Simulation summary

The (Nᵢ–Nᵢ) defect complex in Si (charge 0, C2h symmetry, local vibrational mode: the highest of 8, shared by the defect's N and N) was studied in r2SCAN, where its harmonic frequency ω equals 1079 1/cm, its harmonic wavenumber for a supercell of 64 lattice sites with single-k-point sampling equals 1081 1/cm and its vibrational frequency in the harmonic approximation with both defect N atoms labeled as ¹⁵N rather than ¹⁴N equals 1046 1/cm.